At the r2SCAN level, Ag substituting for Ni (12-fold site) in TiNi5Si (space group P4/mmm) (1 in 20) shows a mean density of states in a window of roughly ±0.4 eV centred on E_F of 0.520 states/eV per atom.